Computed values

methylated a-SiO2 slab modeling SiOCH, bearing 2.8 Si-CH3 groups and 1.4 OH groups per nm², reaction O-H* + TiI4 → O-TiI3* + HI, 10 Pa gas pressure, 1.45 nm² cell | transition-state theory on ωB97M-V//r²SCAN+rVV10 (remark: not checked against measurements; one patch of a glass that a learned potential made; the slab may have a lower form) | 250 °C desorption rate constant of the gaseous product, as log10(k/s⁻¹) 12.7